r2SCAN on r2SCAN+rVV10 geometries predicts that a surface O atom (bonded to 3 Zr, and to Al of the adsorbate; 0.5 Å below the adsorbate-free surface's top heavy atom) beside intact adsorbed AlMe2(OiPr) on bare monoclinic ZrO2(-111) (coverage 0.75 per nm²) has a Bader charge of O (ground state) of -1.50 e and a Bader charge of O (with the core hole, counting its charge) of -0.90 e.

r²SCAN gives Mg on the Hf site complexed with Mg on the Hf site (Mg_Hf–Mg_Hf) in monoclinic HfO₂ (space group P2₁/c) (net charge -2 e) a Bader charge of O (one atom 3.1 Å from the defect's centre, the lower in value of 2 sorts there) of -1.36 e, a Bader charge of O (one atom 3.1 Å from the defect's centre, the higher in value of 2 sorts there) of -0.77 e, a Bader charge of O (one atom 3.2 Å from the defect's centre) of -1.33 e, a Bader charge of O (one atom 3.8 Å from the defect's centre) of -1.38 e, a Bader charge of O (one atom 3.9 Å from the defect's centre) of -1.37 e and a Bader charge of Hf (one atom 4.0 Å from the defect's centre) of 2.64 e.

r2SCAN on r2SCAN+rVV10 geometries gives a surface O atom (bonded to 2 Zn, and to Al of the adsorbate; 1.5 Å below the adsorbate-free surface's top heavy atom) beside reacted AlMe2Cl (split into C2H6Al (on F, O and Zn) and Cl (on Zn)) on fluorinated wurtzite ZnO(10-10), with 11.9 F per nm² (coverage 0.75 per nm²) (remark: the surface is metastable, as it has a lower form; other products may be lower) a Bader charge of O (ground state) of -1.39 e and a Bader charge of O (with the core hole, counting its charge) of -0.85 e.

r2SCAN on r2SCAN+rVV10 geometries predicts that a surface O atom (bonded to 5 La; 3.4 Å below the adsorbate-free surface's top heavy atom) beside the adsorbed product of the step O-H* + O-AlMe2* → (O)2AlMe* + CH4 (earlier: AlMe3 monomer binds at O-H and loses Me as CH4) on hydroxylated hexagonal La2O3(0001), with 10.0 OH per nm² (coverage 0.83 per nm²) (remark: one of several forms of this termination; the surface is metastable, as it has a lower form; the product may have lower forms) has a Bader charge of O (ground state) of -1.39 e.